Calculated properties

Crystal, System, Theory, Remark, Log10 of the rate constant of crossing the barrier in s⁻¹ (400 °C), Log10 of the rate constant of crossing the barrier in s⁻¹ (600 °C), Log10 of the rate constant of crossing the barrier in s⁻¹ (800 °C), Log10 of the rate constant of crossing the barrier in s⁻¹ (1000 °C)
otherwise clean pseudomorphic Si0.75Ge0.25(001)-2×1 on Si (−1.0% in-plane strain), "reaction H* + H* → H2(g) (recombinative desorption) at neighbouring atoms of two dimers in one row (Si-H and Ge-H), surface supercell of 2.36 nm²", transition-state theory on HSE06-D3(BJ)//r2SCAN+rVV10, r2SCAN+rVV10 missed its lab check on barriers; one random arrangement of the alloy, 1.3, 4.0, 5.8, 7.0